Computed values

1. TiIrCuAl [F-43m], Ni substituting for Ir, 1 in 8: r²SCAN DOS within ~0.4 eV of E_F 0.591 states/eV per atom
2. Zr3TiIn3Se8 [R-3m], neutral Se-on-Zr antisite, 30-atom cell: HISS DOS within ~0.4 eV of E_F 0.258 states/eV per atom
3. orthorhombic IrCaSr₂ [Pnma], Co_Ir, 1/8 substitution: GGA-PBEsol DOS within ~0.4 eV of E_F 0.611 states/eV per atom
4. monoclinic Cu₄Pd [C2/m], neutral Vac_Pd, supercell size: 30 atoms: HSE DOS within ~0.4 eV of E_F 0.229 states/eV per atom